Sn3PdSr2 (Cm) by DFT (PBEsol) → density 6.593 g/cm³, mean distance to the nearest neighbour 2.911 Å, lattice constant a 11.26 Å, lattice constant b 4.951 Å, lattice constant c 7.944 Å, β of the conventional cell 133.5 °
Ba4MgZn3Al2 (Cm) by r2SCAN meta-GGA → density 4.374 g/cm³, mean distance to the nearest neighbour 2.965 Å, lattice constant a 7.816 Å, lattice constant b 10.73 Å, lattice constant c 7.798 Å, β of the conventional cell 107.0 °
Sn4Ag (Ccce) by r2SCAN meta-GGA → density 7.513 g/cm³, mean distance to the nearest neighbour 2.910 Å, lattice constant a 6.468 Å, lattice constant b 12.29 Å, lattice constant c 6.484 Å, mean distance from Ag to its 8 nearest neighbours 2.910 Å
InNiRhSc (F-43m) by r2SCAN meta-GGA → density 8.416 g/cm³, mean distance to the nearest neighbour 2.741 Å, lattice constant a 6.330 Å, mean distance from the In site to its 8 nearest neighbours 2.741 Å